Calculated properties

formula; case; functional; remark; result
aminated monoclinic HfO2(001) with 3.8 × 10¹⁴ cm⁻² bridging NH2 and 3.8 × 10¹⁴ cm⁻² bridging OH; "C atom (in CHO2; bonded to H and 2 O) of reacted HCOOH (split into CHO2 (on Hf) and H (on N)), adsorption density 0.95 nm⁻²"; PBEsol ΔSCF on r2SCAN+rVV10 geometries; "its lab check passed, but had no case like this; the surface is metastable, as it has a lower form; other products may be lower; less sure, as electrons probably drifted into a level that the hole pulls down"; C 1s core ionization energy (relative to the vacuum level of the surface with no adsorbate, calibrated using one experimental peak) 293.28 eV
low quartz (SiO2); Ga–Cu complex (Ga_Si–Cu_i), charge -1, spin 1/2, about C1 symmetry, nucleus: O with 2 Si at 1.62 Å, 3.0 Å from the atom with the most spin; DFT-HSE06; this charge is never the stable one; "smallest-magnitude principal value of the ¹⁷O hyperfine tensor -16.0 MHz; ¹⁷O A-tensor eigenvalue of intermediate magnitude -16.1 MHz; principal component of A(¹⁷O) with the largest absolute value -21.6 MHz; core correction A_1c to the ¹⁷O Fermi-contact hyperfine coupling 1.00 MHz"
(-111)-oriented monoclinic ZrO2 after surface hydroxylation (4.5 × 10¹⁴ OH/cm² in bridging sites); "Zr atom (in C7H10NZr; bonded to N and 6 C, and to 2 O of the surface) of the adsorbed product of the step O-Zr(C5H5)(NMe2)2* → O-Zr(C5H5)(NMeCH2)* + HNMe2 (earlier: ZrCp(NMe2)3 binds at O-H and loses NMe2 as HNMe2), adsorption density 0.75 nm⁻²"; r2SCAN on r2SCAN+rVV10 geometries; the product may have lower forms; "Zr Bader charge (ground state) 2.25 e; QTAIM charge of Zr in the presence of the core hole, including the hole's charge 2.16 e; Bader electrons gained by the adsorbate upon core-hole creation (overestimates the charge transfer) 0.41"